Computed values

compound, space group, system, functional, remark, minimum optical phonon frequency ω_min at the Γ point (imaginary modes negative) [cm^-1]
Ru2RhNi2Al5, R-3m, -, SevenNet-l3i5 (machine-learned potential), -, 97.38
Cr2Au5Si, Pbam, -, PET-OMat-S (machine-learned potential), not the ground state, 28.56
C16H6N4O4, P21, pressurized to 3 GPa, PET-OMAD-S+D3(BJ) (machine-learned potential), -, 38.80
CuAgGaBO4, I-4, -, SevenNet-l3i5 (machine-learned potential), -, -42.85
Ni2SnBi, P3m1, -, SevenNet-l3i5 (machine-learned potential), -, 34.21
ZnTiPt6, P4/mmm, -, PET-MAD-S 1.6 (machine-learned potential), -, 74.82
Fe7Ga3, C2/m, -, MACE-MPA-0 (machine-learned potential), -, 82.38
MoAg4, I4/m, -, EAM (force field), -, 103.0
Zr4SnS7Se3, P3m1, -, PET-OMAD-S+D3(BJ) (machine-learned potential), -, 20.95
ordered Hf0.5Zr0.5N, C2/m, -, PET-OMAD-S (machine-learned potential), -, 115.8
Hf2TiMoN2, Amm2, -, PBEsol, -, -30.33
monoclinic CBr4, -, -, r2SCAN+D3(BJ), -, 12.62
ordered Sr0.5Ca0.5Ti2O5, P1, -, MACE-MPA-0 (machine-learned potential), -, 63.50
Au3Sn4, C2/m, -, PET-OMAD-S (machine-learned potential), -, 19.29
Co3Ni, P4/mmm, -, LDA, -, 166.4
Mg3Y2LuN3O3, C2/m, -, SevenNet-0 (machine-learned potential), -, -136.7
ordered Sn0.2Si0.8C, R3m, -, GFN1-xTB (tight binding), -, 88.37
C6H8F4Hg2N2, P-1, -, PET-MAD-S 1.6+D3(BJ) (machine-learned potential), -, 39.96
La2Zn3Si, Fmmm, -, PET-OMAD-S (machine-learned potential), doubtful: it relaxed to a cell whose proportions differ from the given one's by over 8%, -67.62
BaPtSi3, I4mm, "-4.5% (001) biaxial strain, out-of-plane dimension fixed", r²SCAN, -, 130.4
antiperovskite La3InN, Pm-3m, (001)-plane biaxial strain: +3%, PBEsol, -, 73.15
C2H12F6N2Si, C2/c, -, HSE06+D3(BJ), -, 10.03
In3Ga2NSb4, Imm2, -, PET-MAD-S 1.6 (machine-learned potential), -, -189.8
TaFe2P2, P-3m1, -, PBEsol, -, 146.4